Simulation summary

Formula, Space group, Method, R at λ = 450 nm [%], R at λ = 550 nm [%], R at λ = 633 nm [%], R at λ = 650 nm [%]
SrRhPd₂B, P4/mmm, r2SCAN meta-GGA, 51, 58, 59, 59
Ti₅MoZn₂, I4/mmm, r2SCAN meta-GGA, 53, 52, 52, 52
CaHg₄F₁₂, I4/mmm, r2SCAN meta-GGA, 6, 5, 4, 5
La₂Pt₄AuSi₃, P4̄m2, r2SCAN meta-GGA, 47, 43, 51, 53